* α-TeO$_2$ (P4$_1$2$_1$2), -2% biaxial strain in the (110) plane: GGA-PBEsol static dielectric constant κ 28.9; vs measured: unstrained TeO2 (paratellurite, P41212): static permittivity = 23.44 (single crystal, 300 K)
* F4 Mg1 Rb1 Tl1 (I4mm): GGA-PBEsol static dielectric constant κ 15.6
* zinc-blende AlP (F-43m), +2.4% uniaxial strain along [111]: r²SCAN static dielectric constant κ 9.6; vs measured: unstrained AlP (zincblende, F-43m): static permittivity = 9.8
* SrPdO3 (C2/m), +2% biaxial strain in the (010) plane, other dimensions held: GGA-PBEsol static dielectric constant κ 21.0
* Ge2 N2 O1 (Cmc2$_1$), +3% uniaxial strain along [010], other dimensions held: GGA-PBEsol static dielectric constant κ 7.7
* ilmenite CdSnO$_3$ (R$\bar{3}$), +1.5% uniaxial strain along [11-20]: GGA-PBEsol (remark: doubtful) static dielectric constant κ 13.0
* CaAl2Se3S (Ccc2): GGA-PBEsol static dielectric constant κ 12.5
* O2 Sr1 (Cmcm), +2% biaxial strain in the (001) plane: GGA-PBEsol static dielectric constant κ 7.3
* Al1 In1 N2 (P$\bar{4}$m2): GGA-PBEsol (remark: doubtful) static dielectric constant κ 10.9
* cubic BaZrO$_3$ (Pm$\bar{3}$m), +3% shear strain between [110] and [001]: SG4 static dielectric constant κ 72.7; vs measured: unstrained BaZrO3 (Pm-3m): static permittivity = 40 (ceramic, at 7 GHz)
* Cs4Na3LiSe4 (I-42m): r²SCAN static dielectric constant κ 8.9
* Al1 F9 Sc2 (P$\bar{3}$m1), -0.8% biaxial strain in the (0001) plane: GGA-PBEsol static dielectric constant κ 6.9
* B1 Mg1 Na1 O3 (P$\bar{1}$): r²SCAN static dielectric constant κ 6.4
* Y2ScAlO6 (C2/m): r2SCAN+D3(BJ)-ATM static dielectric constant κ 47.7
* Mg2 S3 Se1 Zn2 (Pm), +1.6% uniaxial strain along [010], other dimensions held: r²SCAN static dielectric constant κ 7.8
* Al1 In2 N4 Sc1 (P2/m): GGA-PBEsol static dielectric constant κ 41.9